* Nb2AuC [R3m, #160]: r2SCAN bulk resistivity at room temperature 38.9 μΩ-cm
* V2ZnN [P63/mmc], on the lattice of Ti2ZnN: r2SCAN bulk resistivity at room temperature 50.4 μΩ-cm
* ZrPd6In [P4/mmm, #123]: PBEsol bulk resistivity at room temperature 12.2 μΩ-cm
* TiWC [Cm, #8]: PBEsol bulk resistivity at room temperature 53.1 μΩ-cm
* Ta3Nb2CN4 [P-6m2, #187]: r2SCAN bulk resistivity at room temperature 22.4 μΩ-cm
* VCu2Zn [P4/mmm, #123]: r2SCAN bulk resistivity at room temperature 16.2 μΩ-cm
* HfNi2Si2 [I4/mmm], +2% uniaxial strain along [001]: r2SCAN bulk resistivity at room temperature 12.2 μΩ-cm
* TiAs [P63/mmc], at 7.5 GPa: PBEsol bulk resistivity at room temperature 26.8 μΩ-cm
* BaLaAg2Sn2 [P-3m1]: PBEsol bulk resistivity at room temperature 45.9 μΩ-cm
* La2Zn3Al [Cm, #8]: r2SCAN bulk resistivity at room temperature 68.5 μΩ-cm
* Ru7Ir [P-6m2]: r2SCAN bulk resistivity at room temperature 7.7 μΩ-cm
* Co3PtSi4 [R3, #146], cell parameters taken from Co3NiSi4: r2SCAN bulk resistivity at room temperature 33.1 μΩ-cm
* ScAg5 [P-62m, #189]: r2SCAN bulk resistivity at room temperature 16.2 μΩ-cm
* IrPt2Zn [P4/mmm, #123]: r2SCAN bulk resistivity at room temperature 12.5 μΩ-cm
* Zr2AlN [R-3m]: PBEsol bulk resistivity at room temperature 27.3 μΩ-cm
* Hf4RhCd [P4/mmm], on the lattice of Hf4RhIn: r2SCAN bulk resistivity at room temperature 33.6 μΩ-cm
* AuPd2In [I4/mmm, #139]: r2SCAN bulk resistivity at room temperature 4.2 μΩ-cm
* PtAuNi2Si2 [P3m1, #156]: r2SCAN bulk resistivity at room temperature 16.4 μΩ-cm
* ordered SrSi1.5Ge0.5 [Pmm2, #25]: PBEsol bulk resistivity at room temperature 40.9 μΩ-cm
* TiPdPtAu [I-4m2, #119]: r2SCAN bulk resistivity at room temperature 10.5 μΩ-cm
* Ti6GaC [R-3, #148]: r2SCAN (remark: doubtful) bulk resistivity at room temperature 114.8 μΩ-cm
* SrRuCuSi2 [I-4m2, #119]: PBEsol bulk resistivity at room temperature 30.0 μΩ-cm
* IrAl3 [P-3m1, #164]: PBEsol bulk resistivity at room temperature 11.3 μΩ-cm
* ScZrNi4Al2 [P-6m2, #187]: PBEsol bulk resistivity at room temperature 28.2 μΩ-cm